Calculated properties

With binary-encounter-Bethe (BEB) theory on G0W0 levels//ωB97X-D3(BJ), we obtain for gaseous SF (name: sulfur monofluoride) (remark: not checked against measurements) a Maxwellian-averaged ionization rate coefficient at an electron temperature of 2 eV of 1.1e-16 m³/s, a Maxwellian-averaged ionization rate coefficient at an electron temperature of 3 eV of 8.7e-16 m³/s, a Maxwellian-averaged ionization rate coefficient at an electron temperature of 5 eV of 5.6e-15 m³/s and a Maxwellian-averaged ionization rate coefficient at an electron temperature of 10 eV of 2.9e-14 m³/s.
Calculations on gaseous SiF(OEt) (name: ethoxofluorosilicon) with binary-encounter-Bethe (BEB) theory on G0W0 levels//ωB97X-D3(BJ) (remark: not checked against measurements) yield a Maxwellian-averaged ionization rate coefficient at an electron temperature of 2 eV of 1.9e-16 m³/s, a Maxwellian-averaged ionization rate coefficient at an electron temperature of 3 eV of 1.7e-15 m³/s, a Maxwellian-averaged ionization rate coefficient at an electron temperature of 5 eV of 1.2e-14 m³/s and a Maxwellian-averaged ionization rate coefficient at an electron temperature of 10 eV of 7e-14 m³/s.
With binary-encounter-Bethe (BEB) theory on G0W0 levels//ωB97X-D3(BJ), we obtain for gaseous Zn(iPr) (name: isopropylzinc) (remark: not checked against measurements) a Maxwellian-averaged ionization rate coefficient at an electron temperature of 2 eV of 8e-16 m³/s, a Maxwellian-averaged ionization rate coefficient at an electron temperature of 3 eV of 4.3e-15 m³/s, a Maxwellian-averaged ionization rate coefficient at an electron temperature of 5 eV of 2.2e-14 m³/s and a Maxwellian-averaged ionization rate coefficient at an electron temperature of 10 eV of 9.6e-14 m³/s.
With binary-encounter-Bethe (BEB) theory on Hartree-Fock orbitals with an ωB97M-V threshold, we obtain for gaseous Co(SiH3)(CO)2 (name: dicarbonyl(silyl)cobalt) (remark: not checked against measurements; its ionization threshold is unsure; a ground state's spin is unsure) a Maxwellian-averaged ionization rate coefficient at an electron temperature of 2 eV of 5.5e-16 m³/s, a Maxwellian-averaged ionization rate coefficient at an electron temperature of 3 eV of 3.5e-15 m³/s and a Maxwellian-averaged ionization rate coefficient at an electron temperature of 5 eV of 1.9e-14 m³/s.
Calculations on gaseous YCp (name: (cyclopentadienyl)yttrium) with binary-encounter-Bethe (BEB) theory on G0W0 levels//ωB97X-D3(BJ) (remark: not checked against measurements; a ground state's spin is unsure) yield a Maxwellian-averaged ionization rate coefficient at an electron temperature of 2 eV of 5.4e-15 m³/s, a Maxwellian-averaged ionization rate coefficient at an electron temperature of 3 eV of 1.9e-14 m³/s, a Maxwellian-averaged ionization rate coefficient at an electron temperature of 5 eV of 6.3e-14 m³/s and a Maxwellian-averaged ionization rate coefficient at an electron temperature of 10 eV of 2e-13 m³/s.
Calculations on gaseous GeBr2 (name: dibromogermylene) with binary-encounter-Bethe (BEB) theory on G0W0 levels//ωB97X-D3(BJ) (remark: not checked against measurements) yield a Maxwellian-averaged ionization rate coefficient at an electron temperature of 2 eV of 5e-16 m³/s, a Maxwellian-averaged ionization rate coefficient at an electron temperature of 3 eV of 3.9e-15 m³/s, a Maxwellian-averaged ionization rate coefficient at an electron temperature of 5 eV of 2.4e-14 m³/s and a Maxwellian-averaged ionization rate coefficient at an electron temperature of 10 eV of 1.1e-13 m³/s.
With binary-encounter-Bethe (BEB) theory on G0W0 levels//ωB97X-D3(BJ), we obtain for gaseous ZrCp(NMe2) (name: (cyclopentadienyl)(dimethylamido)zirconium) (remark: not checked against measurements) a Maxwellian-averaged ionization rate coefficient at an electron temperature of 2 eV of 3.7e-15 m³/s, a Maxwellian-averaged ionization rate coefficient at an electron temperature of 3 eV of 1.6e-14 m³/s, a Maxwellian-averaged ionization rate coefficient at an electron temperature of 5 eV of 6.3e-14 m³/s and a Maxwellian-averaged ionization rate coefficient at an electron temperature of 10 eV of 2.4e-13 m³/s.
Calculations on gaseous GaH2(NH2) (name: amidodihydridogallium) with binary-encounter-Bethe (BEB) theory on G0W0 levels//ωB97X-D3(BJ) (remark: not checked against measurements) yield a Maxwellian-averaged ionization rate coefficient at an electron temperature of 2 eV of 1.9e-16 m³/s, a Maxwellian-averaged ionization rate coefficient at an electron temperature of 3 eV of 1.5e-15 m³/s, a Maxwellian-averaged ionization rate coefficient at an electron temperature of 5 eV of 9.7e-15 m³/s and a Maxwellian-averaged ionization rate coefficient at an electron temperature of 10 eV of 4.8e-14 m³/s.
With binary-encounter-Bethe (BEB) theory on G0W0 levels//ωB97X-D3(BJ), we obtain for gaseous IF4 (name: iodine tetrafluoride) (remark: not checked against measurements) a Maxwellian-averaged ionization rate coefficient at an electron temperature of 2 eV of 3.7e-17 m³/s, a Maxwellian-averaged ionization rate coefficient at an electron temperature of 3 eV of 5.2e-16 m³/s, a Maxwellian-averaged ionization rate coefficient at an electron temperature of 5 eV of 5.3e-15 m³/s and a Maxwellian-averaged ionization rate coefficient at an electron temperature of 10 eV of 4e-14 m³/s.
With binary-encounter-Bethe (BEB) theory on G0W0 levels//ωB97X-D3(BJ), we obtain for gaseous RuO2Cl2 (name: dichlorodioxoruthenium) (remark: not checked against measurements) a Maxwellian-averaged ionization rate coefficient at an electron temperature of 2 eV of 2e-16 m³/s, a Maxwellian-averaged ionization rate coefficient at an electron temperature of 3 eV of 2e-15 m³/s, a Maxwellian-averaged ionization rate coefficient at an electron temperature of 5 eV of 1.6e-14 m³/s and a Maxwellian-averaged ionization rate coefficient at an electron temperature of 10 eV of 8.9e-14 m³/s.
With binary-encounter-Bethe (BEB) theory on G0W0 levels//ωB97X-D3(BJ), we obtain for gaseous ReBr4 (name: rhenium tetrabromide) (remark: not checked against measurements) a Maxwellian-averaged ionization rate coefficient at an electron temperature of 2 eV of 8.6e-16 m³/s, a Maxwellian-averaged ionization rate coefficient at an electron temperature of 3 eV of 6.6e-15 m³/s, a Maxwellian-averaged ionization rate coefficient at an electron temperature of 5 eV of 4e-14 m³/s and a Maxwellian-averaged ionization rate coefficient at an electron temperature of 10 eV of 1.9e-13 m³/s.
Calculations on gaseous RhCp(CO)(OH2) (name: aqua(carbonyl)(cyclopentadienyl)rhodium) with binary-encounter-Bethe (BEB) theory on G0W0 levels//ωB97X-D3(BJ) (remark: not checked against measurements) yield a Maxwellian-averaged ionization rate coefficient at an electron temperature of 2 eV of 2.1e-15 m³/s, a Maxwellian-averaged ionization rate coefficient at an electron temperature of 3 eV of 1e-14 m³/s, a Maxwellian-averaged ionization rate coefficient at an electron temperature of 5 eV of 4.8e-14 m³/s and a Maxwellian-averaged ionization rate coefficient at an electron temperature of 10 eV of 2e-13 m³/s.
With binary-encounter-Bethe (BEB) theory on G0W0 levels//ωB97X-D3(BJ), we obtain for gaseous ZnEt(NMe2) (name: (dimethylamido)(ethyl)zinc) (remark: not checked against measurements) a Maxwellian-averaged ionization rate coefficient at an electron temperature of 2 eV of 6.7e-16 m³/s, a Maxwellian-averaged ionization rate coefficient at an electron temperature of 3 eV of 4.4e-15 m³/s, a Maxwellian-averaged ionization rate coefficient at an electron temperature of 5 eV of 2.5e-14 m³/s and a Maxwellian-averaged ionization rate coefficient at an electron temperature of 10 eV of 1.2e-13 m³/s.
With binary-encounter-Bethe (BEB) theory on G0W0 levels//ωB97X-D3(BJ), we obtain for gaseous ReOBr (name: bromooxorhenium) (remark: not checked against measurements) a Maxwellian-averaged ionization rate coefficient at an electron temperature of 2 eV of 5.1e-16 m³/s, a Maxwellian-averaged ionization rate coefficient at an electron temperature of 3 eV of 3.5e-15 m³/s, a Maxwellian-averaged ionization rate coefficient at an electron temperature of 5 eV of 2e-14 m³/s and a Maxwellian-averaged ionization rate coefficient at an electron temperature of 10 eV of 9e-14 m³/s.
Calculations on gaseous MgCp(SH) (name: (cyclopentadienyl)(sulfanyl)magnesium) with binary-encounter-Bethe (BEB) theory on G0W0 levels//ωB97X-D3(BJ) (remark: not checked against measurements) yield a Maxwellian-averaged ionization rate coefficient at an electron temperature of 2 eV of 8.9e-16 m³/s, a Maxwellian-averaged ionization rate coefficient at an electron temperature of 3 eV of 6e-15 m³/s, a Maxwellian-averaged ionization rate coefficient at an electron temperature of 5 eV of 3.3e-14 m³/s and a Maxwellian-averaged ionization rate coefficient at an electron temperature of 10 eV of 1.5e-13 m³/s.
Calculations on gaseous In(allyl)Me2 (name: (allyl)dimethylindium) with binary-encounter-Bethe (BEB) theory on G0W0 levels//ωB97X-D3(BJ) (remark: not checked against measurements) yield a Maxwellian-averaged ionization rate coefficient at an electron temperature of 2 eV of 7.6e-16 m³/s, a Maxwellian-averaged ionization rate coefficient at an electron temperature of 3 eV of 5.2e-15 m³/s, a Maxwellian-averaged ionization rate coefficient at an electron temperature of 5 eV of 3e-14 m³/s and a Maxwellian-averaged ionization rate coefficient at an electron temperature of 10 eV of 1.4e-13 m³/s.
Calculations on gaseous TaF4(OiPr) (name: tetrafluoro(isopropoxo)tantalum) with binary-encounter-Bethe (BEB) theory on G0W0 levels//ωB97X-D3(BJ) (remark: not checked against measurements) yield a Maxwellian-averaged ionization rate coefficient at an electron temperature of 2 eV of 9.6e-17 m³/s, a Maxwellian-averaged ionization rate coefficient at an electron temperature of 3 eV of 1.3e-15 m³/s, a Maxwellian-averaged ionization rate coefficient at an electron temperature of 5 eV of 1.3e-14 m³/s and a Maxwellian-averaged ionization rate coefficient at an electron temperature of 10 eV of 9e-14 m³/s.
Calculations on gaseous RuH2(CO)2 (name: dicarbonyldihydridoruthenium) with binary-encounter-Bethe (BEB) theory on G0W0 levels//ωB97X-D3(BJ) (remark: not checked against measurements) yield a Maxwellian-averaged ionization rate coefficient at an electron temperature of 2 eV of 5.3e-16 m³/s, a Maxwellian-averaged ionization rate coefficient at an electron temperature of 3 eV of 3.6e-15 m³/s, a Maxwellian-averaged ionization rate coefficient at an electron temperature of 5 eV of 2e-14 m³/s and a Maxwellian-averaged ionization rate coefficient at an electron temperature of 10 eV of 9.7e-14 m³/s.
Calculations on gaseous AlBr3(SMe2) (name: tribromo(dimethyl sulfide)aluminium) with binary-encounter-Bethe (BEB) theory on G0W0 levels//ωB97X-D3(BJ) (remark: not checked against measurements) yield a Maxwellian-averaged ionization rate coefficient at an electron temperature of 2 eV of 8.1e-16 m³/s, a Maxwellian-averaged ionization rate coefficient at an electron temperature of 3 eV of 6.6e-15 m³/s, a Maxwellian-averaged ionization rate coefficient at an electron temperature of 5 eV of 4.2e-14 m³/s and a Maxwellian-averaged ionization rate coefficient at an electron temperature of 10 eV of 2e-13 m³/s.
With binary-encounter-Bethe (BEB) theory on G0W0 levels//ωB97X-D3(BJ), we obtain for gaseous ReO2(OMe) (name: methoxodioxorhenium) (remark: not checked against measurements) a Maxwellian-averaged ionization rate coefficient at an electron temperature of 2 eV of 2.8e-16 m³/s, a Maxwellian-averaged ionization rate coefficient at an electron temperature of 3 eV of 2.2e-15 m³/s, a Maxwellian-averaged ionization rate coefficient at an electron temperature of 5 eV of 1.5e-14 m³/s and a Maxwellian-averaged ionization rate coefficient at an electron temperature of 10 eV of 7.9e-14 m³/s.
Calculations on gaseous ZrOCl2 (name: dichlorooxozirconium) with binary-encounter-Bethe (BEB) theory on G0W0 levels//ωB97X-D3(BJ) (remark: not checked against measurements) yield a Maxwellian-averaged ionization rate coefficient at an electron temperature of 2 eV of 2.2e-16 m³/s, a Maxwellian-averaged ionization rate coefficient at an electron temperature of 3 eV of 2.2e-15 m³/s, a Maxwellian-averaged ionization rate coefficient at an electron temperature of 5 eV of 1.6e-14 m³/s and a Maxwellian-averaged ionization rate coefficient at an electron temperature of 10 eV of 8.7e-14 m³/s.
Calculations on gaseous W(CO)5(py) (name: pentacarbonyl(pyridine)tungsten) with binary-encounter-Bethe (BEB) theory on Hartree-Fock orbitals with an ωB97M-V threshold (remark: not checked against measurements; its ionization threshold is unsure) yield a Maxwellian-averaged ionization rate coefficient at an electron temperature of 2 eV of 1.7e-15 m³/s, a Maxwellian-averaged ionization rate coefficient at an electron temperature of 3 eV of 9e-15 m³/s, a Maxwellian-averaged ionization rate coefficient at an electron temperature of 5 eV of 4.3e-14 m³/s and a Maxwellian-averaged ionization rate coefficient at an electron temperature of 10 eV of 2e-13 m³/s.
With binary-encounter-Bethe (BEB) theory on G0W0 levels//ωB97X-D3(BJ), we obtain for gaseous BH(NEt2) (name: (diethylamido)hydridoboron) (remark: not checked against measurements) a Maxwellian-averaged ionization rate coefficient at an electron temperature of 2 eV of 5.5e-16 m³/s, a Maxwellian-averaged ionization rate coefficient at an electron temperature of 3 eV of 3.7e-15 m³/s, a Maxwellian-averaged ionization rate coefficient at an electron temperature of 5 eV of 2.2e-14 m³/s and a Maxwellian-averaged ionization rate coefficient at an electron temperature of 10 eV of 1.1e-13 m³/s.
With binary-encounter-Bethe (BEB) theory on Hartree-Fock orbitals with an ωB97M-V threshold, we obtain for gaseous LaCl2(OSiMe3) (name: dichloro(trimethylsiloxo)lanthanum) (remark: not checked against measurements) a Maxwellian-averaged ionization rate coefficient at an electron temperature of 2 eV of 4.9e-16 m³/s, a Maxwellian-averaged ionization rate coefficient at an electron temperature of 3 eV of 4.5e-15 m³/s, a Maxwellian-averaged ionization rate coefficient at an electron temperature of 5 eV of 3.1e-14 m³/s and a Maxwellian-averaged ionization rate coefficient at an electron temperature of 10 eV of 1.7e-13 m³/s.